DFT results

amorphous InGaZnO_x (In/Ga/Zn molar ratio 2/1/3), O atom (bonded to 1 In and 3 Zn; 3.90 Å from the defect) at interstitial H (charge +1; as a hydroxyl; nearest metals Zn at 2.3 Å, Zn at 2.3 Å, Zn at 2.7 Å, Zn at 2.7 Å and Ga at 2.8 Å)
functional: DFT (r2SCAN)
remark: not checked against measurements; a learned potential made the glass; without the cell's charged background, about 0.2 eV higher per unit of positive charge; with the core hole its sign may differ
initial-state O 1s binding-energy shift (relative to its element's mean in the defect-free film): 0.06 eV
initial-state O 1s binding-energy shift (relative to the same atom without the defect): 0.07 eV

formation of [Ti(C5H7O2)(OH)3(H2O)] from [Ti(OH)4(H2O)2] and C5H8O2 in aqueous solution with release of 2 H2O, ligand, in any protonation state: acetylacetonate
functional: PBE0-D3(BJ)/SMD//B3LYP-D4 with no outer waters
remark: not checked against measurements, and ωB97M-V/SMD's mean absolute error on binding constants is 8.1 log units
log10 of the equilibrium constant at 25 °C: 10.5

α-cristobalite SiO2(101) with 4.9 single silanols per nm², reaction O-SiH(NMe2)2* + H → O-SiH(NMe2)(NMeCH2)* + H2 (hydrogen abstraction by a radical; following O-H* + SiH(NMe2)3 → O-SiH(NMe2)2* + HNMe2; the grafted Si is bonded to one O of the surface), 1.63 nm² cell
functional: r2SCAN+rVV10
Bader charge of the reacting C atom at the transition state: 0.32 e

the aqueous conversion of [Mg(HO2)(OH)(H2O)4] (octahedral, singlet, ligand bound by 1 O, protonated at O) to [Mg(HO2)(OH)(H2O)3] (trigonal bipyramidal, singlet, ligand bound by 1 O, protonated at O), balanced by liquid water; ligand, in any protonation state: peroxide
functional: ωB97M-V/SMD//B3LYP-D4 with 12 explicit outer waters and a learned potential's vibrations
remark: not checked against measurements; unsure by about 10 kJ/mol
standard Gibbs energy change at 25 °C: 10.0 kJ/mol

bare anatase TiO2(101), ordered monolayer of the sulfonic acid C6H6O3S (R-SO3H → RSO3* + H*, R = phenyl, H* on a surface anion)
functional: BEEF-vdW on rev-vdW-DF2 geometries
remark: this kind of calculation missed its lab check
packing density with the lowest energy per molecule (out of 2.58, 3.45 and 5.17): 2.58 molecules/nm²

low-density a-InGaZnO4 (ρ = 5.24 g/cm³), O atom (bonded to 2 In and 1 Ga at 1.82 to 2.15 Å), undefected host, quenched structure no. 4
functional: DFT (r2SCAN)
remark: such values missed their lab check; a learned potential made the glass
quadrupole coupling C_Q of ¹⁷O: 5.17 MHz
field-gradient asymmetry η: 0.58

a-MoO3 with 4.1 OH/nm² (Mo native oxide model), bis(cyclopentadienyl)dimethylhafnium adsorbed, A = 1.46 nm², P = 10 Pa
functional: transition-state theory on rev-vdW-DF2//r2SCAN+rVV10
remark: not checked against measurements; one patch of a glass that a learned potential made
log10 of the equilibrium fractional coverage by the intact molecule, ignoring reactions (250 °C): -7.7

elementary step RuOF* → RuO* + F* on Zn-covered Ru(0001) with 13.8 preadsorbed Zn atoms per nm², surface cell area 1.02 nm²
functional: rev-vdW-DF2
remark: this method missed its lab check on clean surfaces' barriers
activation barrier from the adsorbed reactant: 0.17 eV
energy of the transition state less that on the clean surface, both relative to the gas: -1.39 eV

the Y adatom on Al/Y-terminated C15 Al2Y(111), ideal cut, lowest-energy termination
functional: DFT (PBEsol)
remark: not checked against measurements; this ideal face wouldn't be stable in equilibrium
effective formation energy (against the bulk, stoichiometric crystal at 300 °C): 1.64 eV

gas-phase dissociation CF2=CFCH=CH2⁻ → CH2CHCFCF⁻ + F, parent molecule: 1,1,2-trifluoro-1,3-butadiene
functional: ωB97M-V//ωB97X-D3(BJ)
remark: not checked against measurements
dissociation energy at 0 K: 3.19 eV

rock-salt GaN doped with 8.33 at.% Sc (cation basis), fully relaxed, single Ga44Sc4N48 SQS
functional: HSE06 on r2SCAN+rVV10 geometries
remark: not checked against measurements
highest filled level relative to the wurtzite phase's (aligned at the anions): 0.36 eV
lowest empty level relative to the wurtzite phase's (aligned at the anions): -1.03 eV

isolated Al atom on substrate-free 1T-HfSe2 single layer with a cross-layer Se vacancy pair on nearest-neighbour top and bottom sites, where the adatom comes to rest
functional: r2SCAN+rVV10
remark: the spin state depends on the k-mesh
Hirshfeld moment of Al: 0.03 μB
net spin moment: 3 μB